Simulation summary

compound & case & theory & remark & result \\
\hline
SiO2 on Si0.75Ge0.25(001) strained to Si & Si dangling bond (backed by two Si and one Ge, a centre of the Pb family) near the interface, 0.9 Å into the Si0.75Ge0.25 from interface 1, total charge 0, reaction: Si-F + H2O → Si-OH + HF & HISS & one path at one site in one model; the reactants have a lower arrangement; not checked against measurements & forward barrier 0.94 eV; reaction energy (final less initial state) -0.11 eV \\
an O vacancy near the interface of SiO2 on the polar faces of 4H-SiC (model 3) & 5.6 Å into the amorphous SiO2 from interface 1, the Si face, (0001), of 4H-SiC against SiO2, total charge 0, reaction: Si-Si + H2 → Si-H + H-Si & HISS & one path at one site in one model; may include a change elsewhere in the stack; not checked against measurements & forward barrier 1.95 eV; reverse barrier 3.73 eV; reaction energy (final less initial state) -1.78 eV \\
a Si dangling bond (backed by two Si and one O) near the interface of HfO2 on Si(001) & 0.6 Å into the Si from interface 2, the lower (001) face of Si against HfO2, total charge -1, reaction: Si-H → bare Si + H in a nearby bond & HISS & one path at one site in one model; a carrier stays in the bands, so the reacting atoms have another charge; the same calculation in HSE06 missed its lab check & forward barrier 2.92 eV; reverse barrier 0.61 eV; reaction energy (final less initial state) 2.31 eV \\